[HSE06] Ru6Pt (space group P-3m1, trigonal), Ni replacing Pt, 25% Ni-doped: near-Fermi-level density of states (DOS, window half-width ≈ 0.4 eV) = 0.687 states/eV per atom
[LDA] Sc3AsS2 (space group P-3m1, trigonal), Sb replacing As, substituted fraction x = 1/4: near-Fermi-level density of states (DOS, window half-width ≈ 0.4 eV) = 0.465 states/eV per atom
[WC] Ru2PdNiSi4 (space group Pm): near-Fermi-level density of states (DOS, window half-width ≈ 0.4 eV) = 0.317 states/eV per atom
[mBEEF] L12 VCo3, Hf replacing vanadium, 25% Hf-doped: near-Fermi-level density of states (DOS, window half-width ≈ 0.4 eV) = 0.745 states/eV per atom